wurtzite AlN (space group P63mc), Ge on Al's site next to a vacancy of Al, charge +1, spin 3/2, about Cs symmetry, nucleus: Al with 4 N at 1.87 to 1.89 Å, 1.88 Å from the atom with the most spin, mean of 2 alike
functional: DD-PBE0 on HSE06 geometries
remark: the sign means little, as η is near 1
²⁷Al quadrupolar coupling constant: -2.89 MHz

α-Al2O3, nitrogen–copper complex (N(O)–Cu(i)), charge +2, spin 1, about C1 symmetry, nucleus: Al with 5 O at 1.81 to 2.03 Å, 1 N at 1.95 Å and 1 Cu at 2.26 Å, 2.26 Å from the atom with the most spin
functional: hybrid DFT (HSE06)
²⁷Al quadrupolar coupling constant: -6.97 MHz
η: 0.04
spin density integrated over the atom's Voronoi cell: -0.005 electrons
local s-channel spin population (PAW-sphere projection): -0.002 electrons
p-orbital spin population in the atom's PAW sphere: -0.003 electrons